EuGa6Na (P4/mmm, #123) was studied in r2SCAN+D3(BJ), where its volume equals 18.9 Å³/atom.

CCrTi (R3m, #160) was studied in PBEsol, where its volume equals 11.0 Å³/atom.